Calculated properties

Q: What does HSE give for tetragonal Ti3TaCoAl5 in P4mm?
A: The calculated band gap is 0.00 eV.

Task: estimate the r²SCAN result for a titanium dopant on a zirconium site in hexagonal Zr2V3Ru in P6_3/mmc (1/12 substitution).
Answer: cell length a 5.265 Å, c 8.166 Å, ⟨d_NN⟩ (dopant site, 16-fold coordination) 3.040 Å and volume change per atom -0.838 %

Q: What does PBEsol+SOC give for La2PdPtGa4Al8 in I4/mmm?
A: The electronic density of states near the Fermi level (within about 0.4 eV) is 0.222 states/eV per atom and the mixing enthalpy with respect to P4/mmm LaPdGa2Al4 and P4/mmm LaPtGa2Al4 is 1.647 meV atom⁻¹.

Task: estimate the SCAN result for Ga substituting for C in CSiO4 in P21 (1 in 4).
Answer: calculated largest energy gap near the Fermi level 5.059 eV and calculated electronic gap between occupied and empty levels 0.574 eV

Task: estimate the r²SCAN result for the (11-20) surface of ZrTiC2 in R-3m (8.0 Å film).
Answer: ⟨d_NN⟩ 2.151 Å, extent of the slab's atomic coordinates along the surface normal 6.348 Å and separation of the closest pair of atoms 2.047 Å

Q: What does PBEsol+D3 give for a neutral S vacancy (site 3 of 5) in Cd2Zn6S5Se3 in P3m1 (48-atom cell, from the pure elements) (remark: doubtful: it includes the strain energy of another functional's geometry)?
A: The formation energy is 4.57 eV.

Task: estimate the GGA-PBEsol result for a cobalt dopant on a manganese site in tetragonal CuMnAs in P4/nmm (1/8 substitution).
Answer: electronic density of states near the Fermi level (within about 0.4 eV) 0.457 states/eV per atom, spin polarisation of the electronic states near the Fermi level 8.61 %, cell spin magnetic moment 2.691 Bohr magnetons and largest local spin magnetic moment μ_spin 3.052 Bohr magnetons

Q: What does rev-vdW-DF2 give for tetragonal ZrOTe in P4/nmm?
A: The atomic volume is 19.8 Å³/atom.

Task: estimate the HSE result for a neutral bismuth vacancy defect (site 1 of 2) in rhombohedral CaBi2ZrO6 in R3 (30-atom simulation cell, with respect to the elemental phases).
Answer: formation energy 5.08 eV

Task: estimate the HSE result for an orthorhombic SrLa5In6(001) slab in Immm (thickness t = 8.3 Å).
Answer: calculated band gap 0.00 eV

Task: estimate the r²SCAN+D3(BJ)-ATM result for the (0001) surface of Mg3YZn3 in P63/m (9.1 Å film) (remark: doubtful).
Answer: electronic density of states near the Fermi level (within about 0.2 eV) 0.645 states/eV per atom

Q: What does HSEsol give for orthorhombic La2IrIn8 in Cmmm?
A: The electronic density of states near the Fermi level (within about 0.4 eV) is 0.335 states/eV per atom.

Task: estimate the r²SCAN result for neutral interstitial platinum in tetragonal Sr4PtAg in P4/mmm (24-site supercell).
Answer: maximum host-atom displacement Δr_max 3.780 Å

Q: What does HSE give for a trigonal MgCd2S2Te(11-20) slab in P3m1 (thickness t = 4.2 Å)?
A: The calculated band gap is 3.37 eV.

Q: What does HSE give for a selenium dopant on a sulfur site in hexagonal NbS (niobium monosulfide) in P-6m2 (12.5% Se-doped) (remark: doubtful: the cells may differ in a second way, such as a distortion that only some of them made, so their differences needn't come from the stated change)?
A: The electronic density of states near the Fermi level (within about 0.4 eV) is 0.441 states/eV per atom.

Q: What does DFT-LDA give for a sheet of Ni2SnTe2 in P63/mmc (2 layers)?
A: The work function Φ is 5.07 eV.

Q: What does GGA-PBEsol give for the (11-20) surface plane of rhombohedral CaHfO3 (calcium hafnate) in R-3 (thickness t = 11.0 Å)?
A: The IP is 6.15 eV.

Task: estimate the HSEsol result for a monoclinic K2BeO2(010) slab in P2_1/c (thickness t = 8.6 Å).
Answer: IP 4.31 eV

Q: What does HISS give for a rhombohedral CaAgF3(11-20) slab in R3c (thickness t = 8.9 Å)?
A: The calculated direct gap E_g,dir is 5.137 eV.

Q: What does HSE give for a hafnium dopant on a zirconium site (12-fold site) in orthorhombic Zr3Ni4Si4 in Immm (1/9 substitution)?
A: The substitution energy E_sub is 0.12 eV.

Task: estimate the HSE result for rhombohedral K3Ag3SbAs in R3m.
Answer: atomic volume 30.4 Å³/atom

Task: estimate the DFT-LDA result for a manganese dopant on a titanium site in hexagonal TiPo in P6_3/mmc (1/18 substitution).
Answer: electronic density of states near the Fermi level (within about 0.4 eV) 1.045 states/eV per atom, spin polarisation of the electronic states near the Fermi level -4.70 %, cell spin magnetic moment 2.753 Bohr magnetons and largest local spin magnetic moment μ_spin 3.939 Bohr magnetons

Q: What does HLE17 give for a neutral hydrogen vacancy defect (1-fold site) in tetragonal K3PdH5 in P4/mbm (36-site supercell)?
A: The cell spin magnetic moment is 1 Bohr magnetons and the largest local spin magnetic moment μ_spin is 0.359 Bohr magnetons.

Q: What does HISS+SOC give for a tetragonal Rb2MgCl2I2(100) slab in I4/mmm (thickness t = 10.2 Å)?
A: The electron affinity (EA) is 1.71 eV.

Task: estimate the MS2 result for a cubic RbKNaSb(110) slab in F-43m (thickness t = 11.5 Å).
Answer: electron affinity (EA) 1.97 eV

Q: What does r²SCAN give for a tetragonal Pd4Au3Al(100) slab in I4/mmm (thickness t = 6.1 Å)?
A: The work function Φ is 5.10 eV.

Task: estimate the HSE result for a monoclinic Rb4NiO4(010) slab in C2/m (thickness t = 6.3 Å).
Answer: magnetization M 0.22 μ_B/atom

Q: What does GGA-PBEsol give for a rhombohedral Mg4RhAu2Ag(11-20) slab in R-3m (thickness t = 6.8 Å)?
A: The surface energy γ is 1.11 J/m².

Task: estimate the PET-OMAD-S (machine-learned potential) result for a rhombohedral CaAg4ZnGa2(10-10) slab in R-3m (thickness t = 6.4 Å).
Answer: surface energy γ 0.89 J/m²

Task: estimate the HSE result for cubic IrPTe in P2_13.
Answer: cell length a 6.027 Å, density 10.64 g/cm^3, ⟨d_NN⟩ 2.437 Å and separation of the closest pair of atoms 2.410 Å

Q: What does MS-PBEl give for a hexagonal CaSb(10-10) slab in P6_3/mmc (thickness t = 4.1 Å) (remark: doubtful: the cells may differ in a second way, such as a distortion that only some of them made, so their differences needn't come from the stated change)?
A: The surface energy γ is 0.51 J/m².

Q: What does PET-MAD-S 1.6 (machine-learned potential) give for the (110) surface of IrAsTe in P21/c (13.1 Å film)?
A: The surface energy γ is 1.43 J/m².